Calculated properties

We ran GGA-PBE on La$_{2}$YLuO$_{6}$ [P2$_{1}$/c] and found that its directional harmonic mean hole mass ⟨1/m$_{h}$*⟩⁻¹ is 1.077 m0.

When MgCd$_{2}$ZnSe$_{4}$ [P1] is calculated with r²SCAN, the directional harmonic mean hole mass ⟨1/m$_{h}$*⟩⁻¹ is 0.341 m0 and the relative energy vs. Amm2 ordering is 3.156 meV/atom.

When Ba2ZrPbO6 [P4/mmm] is calculated with GGA-PBEsol (remark: doubtful), the directional harmonic mean hole mass ⟨1/m$_{h}$*⟩⁻¹ is 1.129 m0.

We ran GGA-PBEsol on Ca$_{6}$P$_{3}$Br$_{2}$Cl [P31m] (remark: doubtful) and found that its directional harmonic mean hole mass ⟨1/m$_{h}$*⟩⁻¹ is 1.184 m0.

When tetragonal BiOBr [P4/nmm] (under uniaxial strain of -0.75% in the [100] direction) is calculated with optB88-vdW (remark: doubtful), the directional harmonic mean hole mass ⟨1/m$_{h}$*⟩⁻¹ is 1.162 m0.

We ran DFT-LDA on CdZn4Se5 [I-4m2] (+2.4% biaxial strain in the (001) plane) and found that its directional harmonic mean hole mass ⟨1/m$_{h}$*⟩⁻¹ is 0.187 m0, its E(ε) − E(0) is 5.941 meV/atom and its average in-plane stress (tensile positive) is 1.695 GPa.

We ran r²SCAN on Ca2LaRuO6 [R-3, No. 148] (remark: doubtful) and found that its directional harmonic mean hole mass ⟨1/m$_{h}$*⟩⁻¹ is 2.649 m0.

When K$_{6}$PAs [P-6m2] is calculated with PBE+D3(BJ) (remark: doubtful: the gap is so narrow that the bands may be inverted), the directional harmonic mean hole mass ⟨1/m$_{h}$*⟩⁻¹ is 1.482 m0.

When WMo3O12 [Pm] is calculated with vdW-DF-C09, the directional harmonic mean hole mass ⟨1/m$_{h}$*⟩⁻¹ is 1.740 m0.

We ran PBE+D3(BJ) on InGa$_{3}$Se$_{3}$S [P3m1] (+2.25% equibiaxial strain in (0001), other strain components zero) and found that its directional harmonic mean hole mass ⟨1/m$_{h}$*⟩⁻¹ is 0.206 m0, its E(ε) − E(0) is 7.836 meV/atom and its average in-plane stress (tensile positive) is 2.256 GPa.

When Mg$_{2}$PI [R3m] is calculated with vdW-DF2, the directional harmonic mean hole mass ⟨1/m$_{h}$*⟩⁻¹ is 0.447 m0, the arithmetic mean of the Voigt and Reuss shear moduli is 8.71 GPa, the Hill Young's modulus E$_{H}$ is 23.09 GPa, the c$_{11}$ is 57.08 GPa and the c$_{12}$ is 23.01 GPa.

When RbCuH2O2 [C2] (on the lattice of KCuH2O2) is calculated with r²SCAN (remark: doubtful), the directional harmonic mean hole mass ⟨1/m$_{h}$*⟩⁻¹ is 4.109 m0.

We ran PW91 on WO3 [P4/nmm] (+2.25% uniaxial strain along [001]) (remark: doubtful) and found that its directional harmonic mean hole mass ⟨1/m$_{h}$*⟩⁻¹ is 1.659 m0.

We ran PBE+D3 on Mg$_{2}$TlAlCl$_{8}$ [Cmmm] (under 1 GPa) (remark: doubtful) and found that its directional harmonic mean hole mass ⟨1/m$_{h}$*⟩⁻¹ is 0.611 m0.

We ran GGA-PBE on TiSi$_{2}$O$_{6}$ [C2] (-2% biaxial strain parallel to (001)) and found that its directional harmonic mean hole mass ⟨1/m$_{h}$*⟩⁻¹ is 2.644 m0, its E(ε) − E(0) is 2.826 meV/atom and its average in-plane stress (tensile positive) is -1.300 GPa.

When NiBrI [R3m] is calculated with GGA-PBE, the directional harmonic mean hole mass ⟨1/m$_{h}$*⟩⁻¹ is 0.692 m0 and the largest single-site spin moment (m$_{max}$) is 1.252 μB.